First-principles data

Within DD-PBE0 on HSE06 geometries, Mg at the Hf position adjacent to Sc at the Hf position in m-HfO₂ (charge 0, spin 1/2, about C1 symmetry, nucleus: Hf with 7 O at 2.05 to 2.31 Å, 3.12 Å from the atom with the most spin) is found to have a net spin on the atom (in its Voronoi cell) of -0.005 electrons.